Q: What does r²SCAN molecular dynamics give for a recoiling N atom in GaN (P63mc) (wurtzite structure, bonded to 4 Ga, 192-atom cell at 0 K, kicked along [0.19 0.81 -1 0.17], 14° from pointing at a bonded neighbour, on a line that passes 0.5 Å from the Ga atom 1.9 Å ahead, one trajectory after a recoil of 20.6 eV) (remark: an atom ends near the limit at which its site counts as vacant)?
A: The final N_vac(Ga) is 0.00 and the final N_vac(N) is 1.

Q: What does DFT (r2SCAN) give for V_O + H near the Al2O3/GaN(0001) interface (a-Al2O3/GaN(0001) Ga-face, interface 1, 1.1 Å into the a-Al2O3) (remark: one site in one model; shallow levels aren't counted; the passivant doesn't stay bonded at the defect; includes a wider rearrangement of the stack)?
A: The stable charge state at the VBM of GaN is 3 e and the stable charge state at the CBM of GaN is 1 e.

Q: What does HSE06+D3(BJ)//r²SCAN+rVV10 give for 2-atom Co cluster on the clean buckled-dimer Si(100)-p(2×2) surface (most stable structure located, not reacted with the substrate) (remark: the same calculation in r2SCAN+rVV10 missed its lab check; an atom lies within the surface; the lowest form lies wholly beneath the top layer; the intact adatom is only metastable; rests on an intact structure that is metastable against reacting with the surface)?
A: The binding energy per atom relative to isolated adatoms (positive = bound) is 0.71 eV and the energy to remove one atom from the cluster as an isolated adatom is 1.43 eV.

Task: estimate the DFT-PBEsol result for the band of the antisymmetric Mo-C stretch of C bonded to Mo and O (mixed with the skeletal bend at C bonded to Mo and O; 2 modes per cell) at the reacting site after the step Mo(CO)6 → Mo(CO)5* + CO* on W(110) (clean) (computational cell 1.1 nm² in area) (remark: the product may have lower forms).
Answer: average length of the stretching bonds 2.020 Å

Q: What does DD-r²SCAN give for an As_Ge-N_Ge pair in diamond-cubic germanium (most stable geometry for each charge state)?
A: The relaxation volume of the defect with charge 0 is -18.6 Å3, the slope of the defect formation energy versus biaxial strain in the (001) plane (tensile positive) for charge state 0 is 111 meV/%, the strain derivative of the defect formation energy for uniaxial stress along [110] (tensile strain positive), charge state 0, minimum over defect orientations is -18 meV/% and the maximum ∂E_form/∂ε over orientations, uniaxial tension along [110] with lateral relaxation, charge state 0 is 127 meV/%.

Task: estimate the DFT (r2SCAN) result for an O atom (bonded to 2 In and 2 Zn; 3.61 Å from the defect) at an O vacancy (charge 0; the missing O was bonded to 2 In and 2 Zn; nearest metals In at 1.7 Å, Zn at 1.7 Å, In at 2.4 Å, Zn at 2.7 Å and Zn at 3.1 Å) in amorphous In-Ga-Zn oxide (In:Ga:Zn = 5:1:6) (remark: not checked against measurements; a learned potential made the glass; with the core hole its sign may differ).
Answer: initial-state ΔBE(O 1s) vs. the O mean in the defect-free film 0.04 eV and initial-state O 1s core-level shift (CLS) from the same atom's binding energy in the pristine structure 0.21 eV

Q: What does PBEsol ΔSCF on r²SCAN+rVV10 geometries give for a C atom (in CH3; bonded to 3 H, and to Si of the surface) of reacted InMe3 (split into CH3In (on Co and Si), CH3 (on Co and Si) and CH3 (on Si)) on CoSi2(111) (bare, Si-Co-Si termination) (surface coverage 0.91 nm⁻²) (remark: not checked against measurements; other products may be lower)?
A: The chemical shift ΔE_b of the C 1s core level, vacuum-referenced by adding the adsorbate-free surface's work function, relative to C bound to 3 H and In in an isolated In(CH3)3 molecule is -0.73 eV.

Task: estimate the RPBE on rescaled r²SCAN geometries result for a free-standing [100] nanowire (d = 1.34 nm) of Ru2Al3 (I4/mmm, No. 139) (32 atoms per unit cell, composition Al19Ru13) (remark: its moments gain little, and may vanish with more k-points; another spin state competes).
Answer: N(E_F) 0.482 states/(eV atom)